MS2 gives SrNaP [#216] a volume per atom of 28.8 Å³/atom.